{"formula": "Mg3S2Se", "sg": "Immm, no. 71", "case": "(100) surface plane, 5.6 Å thick layer", "xc": "MS-PBEl", "ionization potential [eV]": 4.65}
{"formula": "Sn3S4Se2", "case": "2D sheet", "xc": "HSE12", "remark": "doubtful", "ionization potential [eV]": 7.09}